Simulation summary

Task: estimate the r2SCAN with spin–orbit coupling result for AgInHfS4 [Imma, no. 74] (remark: The undoped crystal's own electrons and holes change the coefficient by 10 μV/K or more up to 10¹⁸ per cm³ at 900 K, and the second set's often at heavier doping and lower temperature too. Those values hang on the gap, and on giving electrons and holes the same relaxation time. r2SCAN usually makes a gap too narrow. HSE06 gives these bands a gap of 1.55 eV).
Answer: undoped electrical conductivity over relaxation time at 600 K 0.00032 ×10¹⁸ per Ω m s and undoped electrical conductivity over relaxation time at 900 K 0.016 ×10¹⁸ per Ω m s

Q: What does r2SCAN with spin–orbit coupling give for CuN3 [I4_1/amd, no. 141] (remark: The undoped crystal's own electrons and holes change the coefficient by 10 μV/K or more up to 10¹⁸ per cm³ at 900 K, and the second set's often at heavier doping and lower temperature too. Those values hang on the gap, and on giving electrons and holes the same relaxation time. r2SCAN usually makes a gap too narrow. HSE06 gives these bands a gap of 2.03 eV)?
A: The a-axis electrical conductivity per relaxation time σ/τ of the undoped material at 600 K is 9.2e-05 ×10¹⁸ per Ω m s, the a-axis electrical conductivity per relaxation time σ/τ of the undoped material at 900 K is 0.0064 ×10¹⁸ per Ω m s, the undoped conductivity σ along lattice vector c divided by scattering time τ at 600 K is 0.00026 ×10¹⁸ per Ω m s and the undoped conductivity σ along lattice vector c divided by scattering time τ at 900 K is 0.019 ×10¹⁸ per Ω m s.